Computed values

1. (001) monoclinic TiSnS₄ surface in P2₁/c, 12.2 Å film: HISS (remark: doubtful: it includes the strain energy of another functional's geometry) surface energy -0.5 J m-2